DFT results

GGA-PBEsol predicts that the band of the symmetric Si-H stretch of SiH2 bonded to two Si (one mode per cell) at the reacting site after the step Si2H6(g) → Si2H5* + H* (at the two atoms of one dimer (bare Si and bare Si)) on H/Si(001)-(2×1) (fully covered apart from the reacting sites) (2.4 nm² cell) (remark: the product may have lower forms) has a mean bond distance of the stretching bonds of 1.504 Å.

rev-vdW-DF2 gives the band of the antisymmetric N-C stretch of CH3 bonded to N (mixed with the rock of CH3 bonded to N; the higher in wavenumber of 2 such; one mode per cell) at the reacting site after the step O-H* + HfCp(NMe2)3 → O-Hf(C5H5)(NMe2)2* + HNMe2 on α-cristobalite SiO2(101) with 4.9 single silanols per nm² (1.6 nm² cell) (remark: the product may have lower forms) a mean bond distance of the stretching bonds of 1.454 Å.